{"compound": "TiSi", "space_group": "Cmmm, no. 65", "system": "Sc-for-Ti substitution, sublattice concentration 1/16", "method": "PET-OMAD-S (machine-learned potential)", "ΔE_sub [eV]": 0.19}
{"compound": "HfZrTi2Si8", "space_group": "Cm", "system": "Ta substituting for Ti, 1 in 4", "method": "r²SCAN+SOC", "remark": "doubtful: it includes the strain energy of another functional's geometry", "ΔE_sub [eV]": 0.83}
{"compound": "W4Ge3Si5", "space_group": "Amm2, no. 38", "system": "As-for-Ge substitution (site 2 of 3), sublattice concentration 1/6", "method": "r2SCAN meta-GGA", "ΔE_sub [eV]": 0.44}
{"compound": "Ir2PtNiSi4", "space_group": "Pm", "system": "Al substituting for Si (site 2 of 4), 1 in 16", "method": "MACE-MPA-0 (machine-learned potential)", "ΔE_sub [eV]": -0.21}